{"formula": "Si₂O₂NF", "sg": "P2₁, No. 4", "xc": "optB86b-vdW", "volume per atom [A^3/atom]": 12.5}
{"formula": "MgThN₂", "sg": "R3̄m, No. 166", "xc": "HSE06+D3", "magnetic moment [μ_B/atom]": 0.00}
{"formula": "RbLu₂F₇", "sg": "Fd3̄m, No. 227", "xc": "GGA-PBE", "formation energy from the elements [eV/atom]": -3.76}
{"formula": "NaIrPb", "sg": "P4/nmm, No. 129", "xc": "r²SCAN", "calculated VBM–CBM gap [eV]": 0.00}